DFT results

crystal  symmetry  functional  remark  BiSCl–BiSeCl mixing energy (Pnma endmembers as reference) [meV per atom]
Bi4SeS3Cl4  Pm  r2SCAN+D3(BJ)  doubtful: the cell and its end members may not have kept one structure  3.910
Bi2SeSCl2  Pmc21  r2SCAN+D4  doubtful: the cell and its end members may not have kept one structure  5.377